First-principles data

| Formula | Space group | System | Method | Remark | Cell spin magnetic moment [μ_B] | Largest local magnetic moment (spin contribution) [μ_B] |
|---|---|---|---|---|---|---|
| wurtzite zinc monoxide | P6_3mc | nitrogen replacing oxygen, dopant: N, 12.5% | DFT-PBE | doubtful: the moment doesn't fit the electron count, so bands are partly filled on this k-mesh | 0.846 | 0.425 |
| Sn3SiC4 | P-43m | neutral Si vacancy, 32-atom cell | r²SCAN+D3(BJ) | - | 3.993 | 0.260 |
| Mo2W2S7Se | Cm | antimony replacing sulfur (site 4 of 7), 1 out of 14 | DFT-PBE | doubtful: the moment doesn't fit the electron count, so bands are partly filled on this k-mesh | 0.602 | 0.152 |
| AlGaAsSb | R3m | neutral missing gallium atom, calculated in a cell of 28 atoms | DFT-PBE | doubtful | 0.251 | 0.040 |
| Hg2Cd3S5 | R3m | bismuth replacing sulfur (site 1 of 5), dopant: Bi, 5% | DFT-PBEsol | doubtful: the moment doesn't fit the electron count, so bands are partly filled on this k-mesh | 0.630 | 0.120 |
| OsNaBa2O6 | Fm-3m | neutral missing oxygen atom, calculated in a cell of 30 atoms | DFT-HSE06 | - | 5 | 0.767 |
| GeSiO4 | I-4 | aluminum replacing silicon, 1 out of 5 | DFT-PBE | - | 1 | 0.128 |
| KNa2AsO4 | I-42m | Si substituting for As, 1 in 4 | DFT-r2SCAN | - | 1 | 0.197 |